First-principles data

compound & space group & functional & hole mass (harmonic mean over directions) [m_e] & shear modulus (Hill average) [GPa] & Young's modulus (Hill average) [GPa] & elastic constant C11 [GPa] & elastic constant C12 [GPa] \\
\hline
hexagonal CaMgOS & P6$_3$mc & PBEsol & 0.692 & 36.10 & 92.89 & 120.8 & 49.25 \\